Task: estimate the GLLB-SC result for C$_{28}$H$_{30}$O$_{2}$S$_{2}$ in P$\bar{1}$, #2 (at p = 4 GPa).
Answer: electron effective mass 1.27 electron masses

Task: estimate the BEEF-vdW result for Cu$_{4}$Zn$_{2}$SiGeS$_{8}$ in C2, #5 (+2% [010] uniaxial strain).
Answer: electron effective mass 0.22 electron masses

Task: estimate the PBEsol result for W$_{4}$Se$_{5}$O$_{3}$ in Cm, #8.
Answer: electron effective mass 0.48 electron masses

Q: What does HSE06 give for Mg$_{8}$SSe$_{7}$ in P3m1, #156?
A: The electron effective mass is 0.22 electron masses.

Task: estimate the TASK result for Ca$_{2}$SF$_{2}$ in P$\bar{3}$m1, #164.
Answer: electron effective mass 0.85 electron masses

Q: What does PBEsol give for Ba2Lu2O5 in P4/mmm?
A: The electron effective mass is 0.66 electron masses.

Q: What does MS2 give for the tin arsenide Sn$_{3}$As$_{4}$ in P$\bar{4}$3m, #215 (at p = 3 GPa)?
A: The electron effective mass is 0.25 electron masses.

Task: estimate the TM result for RhBO$_{3}$ in R$\bar{3}$c, #167.
Answer: electron effective mass 1.67 electron masses

Task: estimate the HSE12 result for B1 aluminum nitride (-2% [110] uniaxial strain) (remark: doubtful).
Answer: electron effective mass 0.35 electron masses

Q: What does r2SCAN+rVV10 give for the manganese indium silicide MnInSi in Pnma, #62 (remark: doubtful)?
A: The electron effective mass is 1.30 electron masses.

Q: What does r²SCAN give for the thallium copper titanium sulfide TlCuTiS$_{3}$ in P2$_{1}$/m, #11?
A: The electron effective mass is 1.24 electron masses.

Task: estimate the r²SCAN result for InCuPbS3 in Ama2 (remark: doubtful).
Answer: electron effective mass 0.34 electron masses

Task: estimate the r²SCAN result for CuMnO2 in P-1 (+1% uniaxial strain along [100]).
Answer: electron effective mass 1.03 electron masses

Task: estimate the PBEsol result for Pb5CdSeTe5 in P3m1 (-2.4% biaxial strain in the (0001) plane, other dimensions held) (remark: doubtful: the gap is so narrow that the bands may be inverted).
Answer: electron effective mass 0.17 electron masses

Q: What does r2SCAN+D3(BJ) give for SnSb$_{6}$Te$_{10}$ in R$\bar{3}$m, #166?
A: The electron effective mass is 0.16 electron masses.

Q: What does rVV10 give for CCl3F3Si in C2/m (+2.4% uniaxial strain along [100], other dimensions held)?
A: The electron effective mass is 1.99 electron masses.